Computed values

LDA run on Mo2SSe2Te in P3m1, 23% unlike-species pairs, P3m1 ordering (remark: doubtful: it includes the strain energy of another functional's geometry) finished: energy relative to the P3m1 ordering with 31% unlike pairs = -7.552 meV per atom